Calculated properties

## KAsS2 (P-3m1, No. 164)
WC results
conduction-band effective mass: 0.20 m₀

## intermetallic Ni3Sn (I4/mmm, No. 139)
MACE-MPA-0 (machine-learned potential) results
ΔH_f: -0.16 eV per atom
experimental value: Ni3Sn (LT, P63/mmc): formation enthalpy -93.8 kJ/mol (298 K)

## Li2PtO3 (C2/m)
TM results
remark: doubtful: the cell isn't fully relaxed
ΔH_f: -1.43 eV per atom

## BaSrTe2 (barium strontium telluride) (R-3m, No. 166), -1.5% uniaxial strain along [11-20]
DFT (r2SCAN) results
c-axis lattice parameter: 23.99 Å
D_calc: 4.918 g/cm3
mean NN distance: 3.400 Å
distance from barium to the closest atom in its first coordination shell: 3.492 Å
longest Ba–neighbour distance in the first coordination sphere: 3.504 Å
average Poisson strain: 0.431 %

## PtPd2Tl (C2/m)
HSE12s results
computed E_g: 0.00 eV

## Na2AgSb (sodium silver antimonide) (Cmcm, No. 63)
DFT (PBEsol) results
remark: without LO-TO splitting
ω_max(Γ): 210 1/cm

## In2PN (P3m1, No. 156)
hybrid DFT (HSE06) results
remark: doubtful: it includes the strain energy of another functional's geometry
ΔH_f: 0.03 eV per atom

## MnP-type nickel monosilicide, +2% biaxial strain in the (100) plane, other dimensions held
PET-OMAD-S (machine-learned potential) results
lowest optical phonon frequency at Γ (imaginary shown as negative): 138.3 1/cm